Computed values

ULiO₃ [R3c], (112̄0) facet, 10.8 Å film
functional: LDA+U
remark: doubtful: it includes the strain energy of another functional's geometry
surface energy: 1.25 J/m^2

Y5Ir4In [P4/mmm], (110) surface, 4.7 Å film
functional: PET-OMAD-S (machine-learned potential)
surface energy: 1.13 J/m^2

RuMoNbC [P6̄m2], (112̄0) facet, 7.5 Å film
functional: DFT (r2SCAN)
surface energy: 2.67 J/m^2

In₄Pd₅Zr [P4/mmm], (101) facet, 9.8 Å film
functional: hybrid DFT (HSE06)
remark: doubtful: it includes the strain energy of another functional's geometry
surface energy: 1.38 J/m^2

Nb6MoCr [I4/mmm], (100) surface, 11.3 Å film
functional: hybrid DFT (HSE06)
remark: doubtful: it includes the strain energy of another functional's geometry
surface energy: 2.51 J/m^2

NiMo₄Ta₅ [P4/mmm], (110) facet, 6.8 Å film
functional: EAM (force field)
surface energy: 2.15 J/m^2

Ni₃Pt₅Co₂ [C2/m], (100) facet, 8.1 Å film
functional: DFT-PBEsol
surface energy: 2.59 J/m^2

BiMgCa [I4/mmm], (100) facet, 9.0 Å film
functional: DFT-PBEsol
surface energy: 0.78 J/m^2

AgCu [P4/nmm], (100) surface, 7.1 Å film
functional: DFT (r2SCAN)
surface energy: 1.35 J/m^2

Sn₂Au₂Sr₃ [C2/m], (001) facet, 15.1 Å film
functional: DFT-PBEsol
surface energy: 0.73 J/m^2

SnInZn [F4̄3m], (110) facet, 9.3 Å film
functional: r2SCAN+rVV10
surface energy: 0.64 J/m^2

Mg5NiZn4 [P4/mmm], (110) surface, 9.0 Å film
functional: MS-PBEl
remark: doubtful: it includes the strain energy of another functional's geometry
surface energy: 0.87 J/m^2